Computed values

monoclinic BaCa(CO3)2 (barium calcium carbonate) (P2_1/m, no. 11), temp. 300 K by r2SCAN → a-axis phonon thermal conductivity κph 1.5 W/(m·K), lattice thermal conductivity along [010] 1.9 W/(m·K)
orthorhombic NbOF3 (niobium oxide trifluoride) (Cmcm, no. 63), hydrogen interstitial, Δμ at the growth limit of lowest defect ΔHf by r²SCAN+rVV10 with HSE06 band edges → formation energy in the 0 charge state with the Fermi level at the valence band maximum 0.97 eV